Computed values

(101)-oriented α-cristobalite SiO2 with a single-silanol surface concentration of 4.9 × 10¹⁴ cm⁻², Si atom (in C4H12NO3Si; bonded to H, O and N, and to O of the surface) of the adsorbed product of the step O-SiH2(NEt2)* + O3 → O-SiH(NEt2)(OOOH)* (earlier: SiH2(NEt2)2 binds at O-H and loses NEt2 as HNEt2), adsorbed at a surface density of 0.61 × 10¹⁴ per cm² by r2SCAN ΔSCF on r2SCAN+rVV10 geometries (remark: its lab check passed, but had no case like this; the product may have lower forms) => binding energy E_b of the silicon 2p3/2 level with respect to the vacuum level of the surface without adsorbates (calibrated to one measured line) 107.88 eV, Si 2p3/2 relative binding energy (substrate line set to zero) -0.77 eV, initial-state contribution to the Si 2p3/2 core-level shift relative to the substrate peak -0.53 eV, final-state (screening) contribution to the Si 2p3/2 binding energy shift from the substrate line -0.24 eV
clean (110) facet of NiAl, ordered monolayer of the amine C10H6F17N (R-NH2 → RNH2*, R = 1H,1H,2H,2H-perfluorodecyl), surface density 2.89 molecules per nm², 1 in each cell by rev-vdW-DF2 (remark: this kind of calculation missed its lab check; such changes were mostly too negative) => ΔΦ -0.87 eV